DFT results

Q: What does transition-state theory on rev-vdW-DF2//r2SCAN+rVV10 give for the reaction O-WCl4* + BEt3 → O-WEtCl3* + BEt2Cl (ligand swap with a co-reactant; following O-H* + WCl5 → O-WCl4* + HCl; the grafted W is bonded to one O and one OH of the surface) on OH-terminated α-cristobalite SiO2(101), 4.9 single SiOH/nm² (1.63 nm² surface cell) (remark: not checked against measurements; the reference surface relaxed to a lower form)?
A: The lg(k/s⁻¹), adsorbed state → TS, at 100 °C is -0.4, the lg(k/s⁻¹), adsorbed state → TS, at 200 °C is 2.2, the lg(k/s⁻¹), adsorbed state → TS, at 300 °C is 4.0 and the lg(k/s⁻¹), adsorbed state → TS, at 400 °C is 5.2.

Task: estimate the ωB97X-D3(BJ) result for the encounter complex for gas-phase conversion of NiCl2 and Zn(C2H5)2 into Ni(C2H5)Cl and Zn(C2H5)Cl by ligand exchange (2S+1 = 3).
Answer: scissile Ni–Cl bond distance 2.19 Å, Mayer bond order for the nickel–chlorine bond that undergoes cleavage in the reaction 0.62, scissile Zn–C bond distance 2.38 Å, Mayer bond order for the zinc–carbon bond that undergoes cleavage in the reaction 0.33, r_Ni–C (bond formed during the reaction) 3.95 Å and bond order (Mayer) of the Ni–C bond formed on going from reactants to products 0.00

Task: estimate the LAK on r2SCAN geometries result for an H atom (neighbours Ga at 1.59 Å (which has 3 O), In at 2.34 Å (5 O); nearest O at 2.57 and 2.63 Å) at interstitial H (charge -1; as H on metal; nearest metals Ga at 1.6 Å, In at 2.3 Å, Ga at 3.0 Å, In at 3.1 Å and Ga at 3.2 Å) in indium gallium oxide (amorphous, 1 In per 5 Ga) (remark: such values missed their lab check, which had only other elements; a learned potential made the glass; usually not the lowest form at this charge).
Answer: C_Q(²H) 0.076 MHz and EFG asymmetry parameter η 0.10

Q: What does transition-state theory with Eckart tunneling on r2SCAN-D4//ωB97X-D3(BJ) give for the gas-phase reaction SiCl(CH3)3 + PH3 → CH3Si(CH3)2PH2 + HCl (remark: the same calculation in ωB97M-V missed its lab check on rates)?
A: The log10 of the high-pressure-limit rate constant (cm³ molecule⁻¹ s⁻¹) at 100 °C is -32.7, the log10 of the high-pressure-limit rate constant (cm³ molecule⁻¹ s⁻¹) at 200 °C is -28.6, the log10 of the high-pressure-limit rate constant (cm³ molecule⁻¹ s⁻¹) at 300 °C is -26.0 and the log10 of the high-pressure-limit rate constant (cm³ molecule⁻¹ s⁻¹) at 400 °C is -24.1.